Simulation summary

With r2SCAN+rVV10 and r2SCAN, we obtain for Ba$_{2}$Sb$_{2}$Sn in Cmc2$_{1}$, no. 36 a mean electronic permittivity of 13.00.

With r2SCAN+rVV10 and r2SCAN, we obtain for Ag3CuIn4Te8 in P-4 a mean electronic permittivity of 10.44.

With r2SCAN+rVV10 and r2SCAN, we obtain for chalcopyrite CdSb$_{2}$Si a mean electronic permittivity of 14.59.

Calculations on CuAu-ordered CuInS2 in P-4m2 with r2SCAN yield a mean electronic permittivity of 9.06. Measurements on CuInS2 (chalcopyrite, I-42d) find an electronic permittivity of 6.3 (from refractive index squared).

With r2SCAN, we obtain for TmAcW2N6 in C2/c a mean electronic permittivity of 6.40, a mean static permittivity of 15.8, a mean polar phonon of 54 meV and a mean phonon of 47 meV.

With r2SCAN, we obtain for BaO$_{6}$SbSrY in F-43m, no. 216 a mean electronic permittivity of 3.81.

Calculations on Cu8GeS6 in Pmn21 with r2SCAN yield a mean electronic permittivity of 9.90, a mean static permittivity of 16.5, a mean polar phonon of 16 meV and a mean phonon of 21 meV.

With r2SCAN, we obtain for WO3 in P63/mcm a mean electronic permittivity of 5.04. In the lab, WO3 (P21/c) shows an electronic permittivity of 5 (300 K).